α-aluminium oxide (R3̄c), O-site Cl complexed with O-site F (ClO–FO), ground-state configuration in each charge state
functional: r2SCAN
remark: not checked against measurements
relaxation volume of the defect with charge -2, electron chemical potential at the VBM: 28.1 Å³
relaxation volume ΔV_rel of the -2 charge state, Fermi energy at the conduction band edge: 12.2 Å³
change in formation energy per unit tensile biaxial strain in the (001) plane for charge state -2 with the Fermi level at the valence band maximum: -1002 meV/%
rate of change of the formation energy with uniaxial-stress tensile strain along [100], q = -2, Fermi energy at the valence band edge, lowest value over orientations: -469 meV/%
maximum strain derivative of the defect formation energy over orientations, uniaxial tension along [100], charge state -2, Fermi level at the VBM: -218 meV/%

4H-silicon carbide, C-site Cl complexed with C-site P (ClC–PC), ground-state configuration in each charge state
functional: r2SCAN
remark: not checked against measurements
V_rel (q = 0): 26.3 Å³
dE_f/dε for biaxial strain in the (001) plane, tension positive, q = 0: -689 meV/%
dE_f/dε for uniaxial stress ∥ [100] (ε > 0 in tension, q = 0, min. over orientations): -297 meV/%
rate of change of the formation energy with uniaxial-stress tensile strain along [100], q = 0, highest value over orientations: -232 meV/%

cubic Y2O3 (Ia-3), Ca on Y's site next to Si on Y's site, in its lowest form at each charge
functional: r2SCAN
remark: not checked against measurements
relaxation volume of the defect with charge +1, electron chemical potential at the VBM: -8.9 Å³
relaxation volume ΔV_rel of the +1 charge state, Fermi energy at the conduction band edge: -4.6 Å³